Calculated properties

scalar-relativistic MP2 run on isolated Ne⁰–Al⁰ atom pair, collision: head-on, energy: CM frame, electronic state: lowest found (remark: not checked against measurements) finished: internuclear separation at closest approach for E = 1 eV = 1.933 Å, internuclear separation at closest approach for E = 3 eV = 1.549 Å, internuclear separation at closest approach for E = 10 eV = 1.237 Å, internuclear separation at closest approach for E = 30 eV = 1.007 Å, internuclear separation at closest approach for E = 100 eV = 0.777 Å, internuclear separation at closest approach for E = 300 eV = 0.535 Å
scalar-relativistic Hartree-Fock run on isolated Be⁰–Ta⁰ atom pair, collision: head-on, energy: CM frame, electronic state: lowest found (remark: not checked against measurements) finished: internuclear separation at closest approach for E = 300 eV = 0.579 Å, internuclear separation at closest approach for E = 1000 eV = 0.385 Å, internuclear separation at closest approach for E = 3000 eV = 0.246 Å
scalar-relativistic PBE0 run on isolated S⁰–Pd⁰ atom pair, collision: head-on, energy: CM frame, electronic state: lowest found (remark: not checked against measurements) finished: internuclear separation at closest approach for E = 1 eV = 1.654 Å, internuclear separation at closest approach for E = 3 eV = 1.584 Å, internuclear separation at closest approach for E = 10 eV = 1.437 Å, internuclear separation at closest approach for E = 30 eV = 1.243 Å, internuclear separation at closest approach for E = 100 eV = 1.003 Å, internuclear separation at closest approach for E = 300 eV = 0.789 Å
scalar-relativistic CCSD(T) run on isolated Ar⁰–Cr⁰ atom pair, collision: head-on, energy: CM frame, electronic state: lowest found (remark: not checked against measurements) finished: internuclear separation at closest approach for E = 1 eV = 2.163 Å, internuclear separation at closest approach for E = 3 eV = 1.857 Å, internuclear separation at closest approach for E = 30 eV = 1.244 Å, internuclear separation at closest approach for E = 100 eV = 0.933 Å, internuclear separation at closest approach for E = 300 eV = 0.706 Å, internuclear separation at closest approach for E = 1000 eV = 0.4781 Å
scalar-relativistic Hartree-Fock run on an isolated pair of neutral La and Au atoms, lowest electronic state found, head-on collision, by centre-of-mass energy (remark: not checked against measurements) finished: internuclear separation at closest approach for E = 1 eV = 2.232 Å, internuclear separation at closest approach for E = 3 eV = 2.088 Å, internuclear separation at closest approach for E = 10 eV = 1.827 Å, internuclear separation at closest approach for E = 30 eV = 1.563 Å, internuclear separation at closest approach for E = 100 eV = 1.279 Å, internuclear separation at closest approach for E = 300 eV = 1.035 Å
scalar-relativistic Hartree-Fock run on isolated C⁰–Lu⁰ atom pair, collision: head-on, energy: CM frame, electronic state: lowest found (remark: not checked against measurements) finished: internuclear separation at closest approach for E = 3000 eV = 0.2874 Å
scalar-relativistic CCSD(T) run on isolated H⁰–Na⁰ atom pair, collision: head-on, energy: CM frame, electronic state: lowest found (remark: not checked against measurements) finished: internuclear separation at closest approach for E = 1000 eV = 0.0943 Å
scalar-relativistic MP2 run on isolated B⁰–Fe⁰ atom pair, collision: head-on, energy: CM frame, electronic state: lowest found (remark: not checked against measurements; far from CCSD(T), as second order isn't enough) finished: internuclear separation at closest approach for E = 1 eV = 1.237 Å, internuclear separation at closest approach for E = 3 eV = 1.199 Å, internuclear separation at closest approach for E = 10 eV = 1.031 Å
scalar-relativistic CCSD(T) run on isolated Mg⁰–S⁰ atom pair, collision: head-on, energy: CM frame, electronic state: lowest found (remark: not checked against measurements) finished: internuclear separation at closest approach for E = 1000 eV = 0.3882 Å, internuclear separation at closest approach for E = 3000 eV = 0.2365 Å
scalar-relativistic PBE0 run on isolated Cr⁰–Ba⁰ atom pair, collision: head-on, energy: CM frame, electronic state: lowest found (remark: not checked against measurements) finished: internuclear separation at closest approach for E = 1000 eV = 0.617 Å, internuclear separation at closest approach for E = 3000 eV = 0.4418 Å
scalar-relativistic MP2 run on isolated S⁰–Ir⁰ atom pair, collision: head-on, energy: CM frame, electronic state: lowest found (remark: not checked against measurements) finished: internuclear separation at closest approach for E = 300 eV = 0.824 Å, internuclear separation at closest approach for E = 1000 eV = 0.590 Å
scalar-relativistic PBE0 run on isolated Ir⁰–Tl⁰ atom pair, collision: head-on, energy: CM frame, electronic state: lowest found (remark: not checked against measurements) finished: internuclear separation at closest approach for E = 300 eV = 1.041 Å, internuclear separation at closest approach for E = 1000 eV = 0.792 Å, internuclear separation at closest approach for E = 3000 eV = 0.596 Å
scalar-relativistic PBE0 run on isolated N⁰–W⁰ atom pair, collision: head-on, energy: CM frame, electronic state: lowest found (remark: not checked against measurements) finished: internuclear separation at closest approach for E = 300 eV = 0.660 Å, internuclear separation at closest approach for E = 1000 eV = 0.4591 Å, internuclear separation at closest approach for E = 3000 eV = 0.3095 Å
scalar-relativistic LDA run on an isolated pair of neutral Zn and Sb atoms, lowest electronic state found, head-on collision, by centre-of-mass energy (remark: not checked against measurements) finished: internuclear separation at closest approach for E = 1 eV = 1.970 Å, internuclear separation at closest approach for E = 3 eV = 1.830 Å, internuclear separation at closest approach for E = 10 eV = 1.608 Å, internuclear separation at closest approach for E = 30 eV = 1.369 Å, internuclear separation at closest approach for E = 100 eV = 1.105 Å, internuclear separation at closest approach for E = 300 eV = 0.878 Å
scalar-relativistic CCSD(T) run on an isolated pair of neutral B and Mn atoms, lowest electronic state found, head-on collision, by centre-of-mass energy (remark: not checked against measurements) finished: internuclear separation at closest approach for E = 3 eV = 1.304 Å, internuclear separation at closest approach for E = 10 eV = 1.103 Å, internuclear separation at closest approach for E = 100 eV = 0.686 Å, internuclear separation at closest approach for E = 300 eV = 0.4981 Å, internuclear separation at closest approach for E = 1000 eV = 0.3114 Å, internuclear separation at closest approach for E = 3000 eV = 0.1899 Å
scalar-relativistic LDA run on an isolated pair of neutral Cl and Sc atoms, lowest electronic state found, head-on collision, by centre-of-mass energy (remark: not checked against measurements) finished: internuclear separation at closest approach for E = 1 eV = 1.604 Å, internuclear separation at closest approach for E = 3 eV = 1.550 Å, internuclear separation at closest approach for E = 10 eV = 1.418 Å, internuclear separation at closest approach for E = 30 eV = 1.216 Å, internuclear separation at closest approach for E = 100 eV = 0.937 Å, internuclear separation at closest approach for E = 300 eV = 0.707 Å
scalar-relativistic r2SCAN run on isolated Ge⁰–Br⁰ atom pair, collision: head-on, energy: CM frame, electronic state: lowest found (remark: not checked against measurements) finished: internuclear separation at closest approach for E = 1 eV = 1.749 Å, internuclear separation at closest approach for E = 3 eV = 1.681 Å, internuclear separation at closest approach for E = 10 eV = 1.532 Å, internuclear separation at closest approach for E = 30 eV = 1.324 Å, internuclear separation at closest approach for E = 100 eV = 1.051 Å, internuclear separation at closest approach for E = 300 eV = 0.816 Å
scalar-relativistic PBE0 run on an isolated pair of neutral As and Ba atoms, lowest electronic state found, head-on collision, by centre-of-mass energy (remark: not checked against measurements) finished: internuclear separation at closest approach for E = 1000 eV = 0.676 Å, internuclear separation at closest approach for E = 3000 eV = 0.4758 Å
scalar-relativistic LDA run on isolated Mn⁰–Zr⁰ atom pair, collision: head-on, energy: CM frame, electronic state: lowest found (remark: not checked against measurements) finished: internuclear separation at closest approach for E = 1000 eV = 0.584 Å, internuclear separation at closest approach for E = 3000 eV = 0.4052 Å
scalar-relativistic MP2 run on isolated Be⁰–Hg⁰ atom pair, collision: head-on, energy: CM frame, electronic state: lowest found (remark: not checked against measurements) finished: internuclear separation at closest approach for E = 1 eV = 1.979 Å, internuclear separation at closest approach for E = 3 eV = 1.711 Å, internuclear separation at closest approach for E = 10 eV = 1.399 Å, internuclear separation at closest approach for E = 30 eV = 1.114 Å, internuclear separation at closest approach for E = 100 eV = 0.838 Å, internuclear separation at closest approach for E = 300 eV = 0.608 Å
scalar-relativistic ωB97M-V run on isolated V⁰–Os⁰ atom pair, collision: head-on, energy: CM frame, electronic state: lowest found (remark: not checked against measurements; lacks spin-orbit coupling, which matters here) finished: internuclear separation at closest approach for E = 1 eV = 1.583 Å, internuclear separation at closest approach for E = 3 eV = 1.526 Å, internuclear separation at closest approach for E = 10 eV = 1.407 Å, internuclear separation at closest approach for E = 30 eV = 1.251 Å, internuclear separation at closest approach for E = 100 eV = 1.043 Å
scalar-relativistic CCSD(T) run on isolated S⁰–Zr⁰ atom pair, collision: head-on, energy: CM frame, electronic state: lowest found (remark: not checked against measurements) finished: internuclear separation at closest approach for E = 1 eV = 1.668 Å, internuclear separation at closest approach for E = 3 eV = 1.620 Å, internuclear separation at closest approach for E = 10 eV = 1.498 Å, internuclear separation at closest approach for E = 30 eV = 1.307 Å, internuclear separation at closest approach for E = 300 eV = 0.783 Å, internuclear separation at closest approach for E = 1000 eV = 0.533 Å
scalar-relativistic CCSD(T) run on isolated B⁰–Ir⁰ atom pair, collision: head-on, energy: CM frame, electronic state: lowest found (remark: not checked against measurements; lacks spin-orbit coupling, which matters here) finished: internuclear separation at closest approach for E = 1 eV = 1.328 Å, internuclear separation at closest approach for E = 3 eV = 1.285 Å, internuclear separation at closest approach for E = 10 eV = 1.182 Å, internuclear separation at closest approach for E = 30 eV = 1.029 Å, internuclear separation at closest approach for E = 100 eV = 0.822 Å, internuclear separation at closest approach for E = 300 eV = 0.619 Å
scalar-relativistic ωB97M-V run on isolated P⁰–Cs⁰ atom pair, collision: head-on, energy: CM frame, electronic state: lowest found (remark: not checked against measurements) finished: internuclear separation at closest approach for E = 1 eV = 2.126 Å, internuclear separation at closest approach for E = 3 eV = 1.946 Å, internuclear separation at closest approach for E = 10 eV = 1.695 Å, internuclear separation at closest approach for E = 30 eV = 1.439 Å, internuclear separation at closest approach for E = 100 eV = 1.131 Å, internuclear separation at closest approach for E = 300 eV = 0.833 Å